DFT results

rhombohedral AlBiO₃ (#161), -1.2% axial strain in the [112̄0] direction
functional: DFT-r2SCAN
electron effective mass m*: 0.37 m_e

cubic perovskite AgF₃Ni (#221)
functional: mBJ
remark: doubtful
harmonic mean of the directional hole effective masses: 7.888 m_e

MnFe5CoGe (P2/m)
functional: DFT-r2SCAN
shortest Mn–neighbor distance in the first coordination shell: 2.455 Å
distance from Mn to its farthest first-shell neighbor: 2.928 Å

BaNi₂Si (#160)
functional: DFT-PBEsol
cell volume per atom: 19.6 Å^3/atom

Co₂FeNi₂Pt (#38), Amm2-ordered, unlike-pair fraction 71%
functional: DFT-r2SCAN
net magnetization: 1.41 Bohr magnetons per atom

MoS₂SnTe₂ (#164), at the lattice parameters of ZrSnS₂Te₂
functional: DFT-PBEsol
remark: doubtful
D(E) averaged from about 0.2 eV below to about 0.2 eV above EF: 0.581 states/eV per atom

O₃Se (#63), at a pressure of 2 GPa
functional: HSE06+D3
unit-cell parameter a: 5.576 Å
cell parameter along the b axis: 9.629 Å
c lattice constant: 5.172 Å
theoretical density: 3.037 g/cm^3
average nearest-neighbor distance: 1.587 Å
shortest Se–neighbor distance in the first coordination shell: 1.578 Å
observed: O3Se (P-421c) at ambient pressure: density = 3.44 g/cm³

Cd₂Hg₂S₇SeZn₄ (#6)
functional: DFT-PBEsol
harmonic mean of the directional hole effective masses: 0.251 m_e

MoPd (R-3m)
functional: DFT-r2SCAN
theoretical density: 11.09 g/cm^3
average nearest-neighbor distance: 2.751 Å
unit-cell parameter a: 2.751 Å
c lattice constant: 13.87 Å
minimum distance from Pd to any other atom: 2.751 Å

Cu₇Fe (#225)
functional: PBEsol+DMFT
largest local d moment surviving at long times in the paramagnet: 2.364 μB
largest instantaneous d-electron local moment: 2.570 μB

F₆HgPt (#148), -1.6% axial strain in the [0001] direction
functional: DFT-HSE06
unit-cell parameter a: 5.347 Å
c lattice constant: 14.61 Å
theoretical density: 7.018 g/cm^3
average nearest-neighbor distance: 1.986 Å
shortest F–neighbor distance in the first coordination shell: 1.939 Å
distance from F to its farthest first-shell neighbor: 1.939 Å
observed: unstrained F6HgPt (LiSbF6 type, R-3): a = 5.132 Å, density = 7.55 g/cm³ (powder)

C₄HfTaV₂ (#12), +3% axial strain in the [100] direction
functional: BEEF-vdW
remark: doubtful: the average over energy may be far from the value at the Fermi level itself, and can even change the other way
D(E) averaged from about 0.2 eV below to about 0.2 eV above EF: 0.424 states/eV per atom

MoN₅W₄ (#187), biaxially strained by -1.5% in the (112̄0) plane
functional: DFT-r2SCAN
remark: doubtful
strain energy Es: 12.30 meV/atom

Cu₂ScZn (#225)
functional: DFT-r2SCAN
D(E) averaged from about 0.2 eV below to about 0.2 eV above EF: 0.575 states/eV per atom
mean magnitude of the group velocity on the Fermi surface: 5.282 10⁵ m/s
shear modulus (VRH average): 34.08 GPa
VRH-averaged elastic modulus E: 92.75 GPa
elastic stiffness constant C11: 138.7 GPa
elastic stiffness constant C12: 97.10 GPa

HfN₅Ti₄ (#71), +0.5% axial strain in the [010] direction
functional: DFT-PBEsol
D(E) averaged from about 0.2 eV below to about 0.2 eV above EF: 0.396 states/eV per atom
strain energy Es: 0.465 meV/atom
axial stress under uniaxial loading (tensile positive): 2.923 GPa

GaInSb₂ (#166)
functional: DFT-PBEsol
remark: without LO-TO splitting
highest phonon wavenumber at q = 0 (without LO–TO splitting): 121 cm-1